With DFT-HSE06, we obtain for a Nb atom occupying a Pt lattice site in fluorite-type PtSn2 (on 1 of 8 sublattice sites) (remark: doubtful) a substitution energy E_sub of 2.8 eV.
With B3LYP, we obtain for Sn2PtSe6 (space group #162) a calculated widest band gap in the vicinity of the Fermi level of 1.950 eV and a calculated gap between the highest occupied and lowest unoccupied levels of 1.950 eV.
With r²SCAN+rVV10, we obtain for Zr8N2O (space group #12) a cell volume per atom of 17 Å3/atom.
Calculations on an O atom occupying a S lattice site in niobium monosulfide (NbS) (space group #164) (on 1 of 18 sublattice sites) with MACE-MPA-0 (machine-learned potential) yield a substitution energy E_sub of -0.8 eV.
Calculations on a (11-20) film of La4N2O (approximately 9 Å thick, indexed in the unit cell of the ordered structure) with DFT-PBEsol yield a density of states within about 0.2 eV of the Fermi energy of 0.606 states/eV per atom.
With vdW-DF2, we obtain for a sheet of ordered Hf0.5Zr0.25Ti0.25S2 (space group #6) (1 monolayer) a VBM depth below vacuum of 6.3 eV.
Calculations on the neutral Cl vacancy in K3InCl6 (space group #148) (supercell size: 30 atoms) with DFT-PBEsol yield a net magnetic moment of the simulation cell (spin only) of 1 μ_B and a highest spin magnetic moment among all atomic sites of 0.285 μ_B.
Calculations on the neutral Si vacancy (next to 3 Ge and 1 Si) in ordered Sn0.5Ge0.125Si0.375 (space group #160) (supercell size: 32 atoms) with DFT-PBEsol (remark: doubtful: the average over energy may be far from the value at the Fermi level itself, and can even change the other way) yield a density of states within about 0.4 eV of the Fermi energy of 0.247 states/eV per atom.
Calculations on a P atom occupying an O lattice site in calcium oxide (CaO) (space group #194) (on 1 of 16 sublattice sites) with DFT (LDA) yield a calculated widest band gap in the vicinity of the Fermi level of 1.857 eV and a calculated gap between the highest occupied and lowest unoccupied levels of 0.000 eV. As measured, undoped CaO (rocksalt, Fm-3m) has a band gap of 6.9 eV.
With DFT-PBEsol, we obtain for K3NbO2S2 (space group #42) an average electron effective mass of 1.16 m_0.
Calculations on Br substituting for Te (site 6 of 7) in Mo3VSeTe7 (space group P3m1) (1 in 21) with r²SCAN+rVV10 yield a substitution energy E_sub of -0.8 eV.
Calculations on Fr2KYBr6 (space group Fm-3m) with PET-MAD-S 1.6+D3(BJ) (machine-learned potential) yield a lowest zone-centre optic mode frequency (negative when imaginary) of 10.26 1/cm.
With vdW-DF2, we obtain for a sheet of ZrSnSe4 (space group #44) (2-layer stack) (remark: doubtful) a VBM depth below vacuum of 6.0 eV.
Calculations on a (100)-oriented surface of Au2AgIn (space group #119) (10.2 Å slab) with DFT-HSE06 yield a calculated band gap of 0.0 eV.
Calculations on a (110)-oriented surface of Sc2IrCo (space group #225) (11.1 Å slab) with HISS (remark: doubtful: it includes the strain energy of another functional's geometry) yield a surface formation energy of 1.9 J m⁻².
Calculations on SnGe5Se3Te3 (space group Cm) with DFT-HSE06 yield a calculated widest band gap in the vicinity of the Fermi level of 0.691 eV and a calculated gap between the highest occupied and lowest unoccupied levels of 0.691 eV.
With DFT-HSE06, we obtain for Mo2CrRuN4 (space group #156) (remark: doubtful: it includes the strain energy of another functional's geometry) a formation energy of 0.0 eV/atom.
Calculations on Mg4La3 (space group #139) with DFT-HSE06 yield a density of states within about 0.4 eV of the Fermi energy of 0.773 states/eV per atom.
With optPBE-vdW, we obtain for NaH3Co2Mo2O10 (space group C2/m) a highest spin magnetic moment among all atomic sites of 2.566 μ_B.
With DFT-PBEsol, we obtain for a (11-20)-oriented surface of Y2InP (space group #166) (3.9 Å slab) a surface formation energy of 1.2 J m⁻².
Calculations on ordered Sn0.5Ge0.5Se0.125S0.125Te0.75 (space group #2) with DFT-r2SCAN yield a calculated band gap of 0.3 eV.
With PET-OMat-S (machine-learned potential), we obtain for PdAuCu2Sn2 (space group #74) a formation energy of -0.2 eV/atom.
With v2-sregTM, we obtain for Au12InSi (space group R-3) a reflectance (589 nm) of 69.96 %, a refractive index at 589 nm of 1.366, an optical constant k at λ = 589 nm of 3.548, a refractive index at 193 nm of 1.652 and an optical constant k at λ = 193 nm of 1.622.
Calculations on a (110)-oriented surface of Cs2AgRhF6 (space group #225) (12.4 Å slab) with DFT-r2SCAN yield an electron affinity of 4.0 eV.